Crystal, Space group, Case, Method, Remark, Result
Hf4C3N, "R-3m, #166", "(0001) biaxial strain, ε = +1%", PBE, -, out-of-plane strain ε⊥ for the (0001) orientation -0.501 %
CrTiCN, Pmmm, "+2.4% biaxial strain in the (001) plane, other dimensions held", PET-OMat-S (machine-learned potential), -, E_strained − E_unstrained 18.90 meV/atom; average in-plane stress (σxx + σyy)/2 (tensile > 0) 12.94 GPa
CsRbSbTlCl6, F-43m, -, PBEsol, without LO-TO splitting, highest optical phonon frequency at Γ 263 1/cm
CSi3, "P-4m2, #115", -, LDA, -, density of states within about 0.2 eV of the Fermi energy 0.141 states/eV per atom